Within DD-PBE0, interstitial O in amorphous In-Ga-Zn oxide (In:Ga:Zn = 2:1:1) (at a site where it rests at charge 0 as a peroxide ion, with O bonded to Zn at 2.06 Å, In at 2.18 Å, In at 2.40 Å, and O bonded to In at 2.16 Å, In at 2.19 Å, Zn at 2.28 Å) (remark: a learned potential made the glass; not checked against measurements, and a related check on crystals missed; a single hole may be bound too weakly; one site in one model) is found to have a (−/0) level's depth below the conduction band minimum of 0.85 eV, a (2−/−) level's depth below the conduction band minimum of 1.47 eV, a (−/0) level relative to the valence band maximum of 2.12 eV and a (2−/−) level relative to the valence band maximum of 1.50 eV. Within r²SCAN+rVV10, the reaction OH* + aniline → NHPh* + H2O on amorphous SiO₂ with 4.1 OH per 100 Å² of surface (lateral cell area: 1.45 nm²) (remark: this method missed its lab check on barriers; one patch of a glass that a learned potential made; the slab has a lower form) is found to have an activation barrier relative to the adsorbed state of 1.80 eV and an apparent barrier (transition state vs. separated reactants) of 0.67 eV.